ZrSnHf2Si2O12 (space group C2); MACE-MPA-0 (machine-learned potential) (remark: doubtful: the cell and its end members may not have kept one structure); mixing energy relative to SnHfSiO6 and ZrHfSiO6 in the P2 structure -1.291 meV/atom